DFT results

PBEsol gives HfWNi2 in Pmmm, No. 47 a D_calc of 14.27 g/cm³, a nearest-neighbor distance averaged over all atoms of 2.619 Å, an a-axis length of 2.749 Å, a b lattice parameter of 3.694 Å, a c-axis lattice parameter of 5.496 Å and a mean Ni-site bond distance (CN = 14) of 2.846 Å.